DFT results

tetragonal MoZrMg [P4/nmm]; r2SCAN; permittivity at 633 nm (ε1): 0.90; permittivity at 633 nm (ε2): 23
Ag3Sn [I4/mmm]; r2SCAN; permittivity at 633 nm (ε1): -10; permittivity at 633 nm (ε2): 16
monoclinic Cu₂Mg₂Y [P2₁/m]; r2SCAN; permittivity at 633 nm (ε1): -8.9; permittivity at 633 nm (ε2): 17
monoclinic Pt₅Rh₅Mo₂ [C2/m]; r2SCAN; permittivity at 633 nm (ε1): -22; permittivity at 633 nm (ε2): 51
Ta3Al3C [Fd-3m]; r2SCAN; permittivity at 633 nm (ε1): 4.4; permittivity at 633 nm (ε2): 22
orthorhombic Rh₂Co₃Ca₂B₄ [Fmmm]; r2SCAN; permittivity at 633 nm (ε1): -1.5; permittivity at 633 nm (ε2): 20
hexagonal AuSc₃C [P6̄]; r2SCAN; permittivity at 633 nm (ε1): 1.9; permittivity at 633 nm (ε2): 14
rhombohedral ScY₃Sr₃Te₈ [R3̄m]; r²SCAN+rVV10; permittivity at 633 nm (ε1): 6.0; permittivity at 633 nm (ε2): 1.2
NbNiRh [Amm2]; r2SCAN; permittivity at 633 nm (ε1): 9.4; permittivity at 633 nm (ε2): 32
monoclinic BiPtPd₄ [C2/m]; r2SCAN; permittivity at 633 nm (ε1): -10; permittivity at 633 nm (ε2): 25
tetragonal In₄HgZr₅ [P4/mmm]; r2SCAN; permittivity at 633 nm (ε1): 3.2; permittivity at 633 nm (ε2): 16
orthorhombic Pt₂Pd₄Ni [Cmmm]; r2SCAN; permittivity at 633 nm (ε1): -20; permittivity at 633 nm (ε2): 20